Simulation summary

La<sub>12</sub>GaSn<sub>2</sub>VO<sub>24</sub> (R-3) was studied in r2SCAN, where its heat of formation equals -3.19 eV atom⁻¹.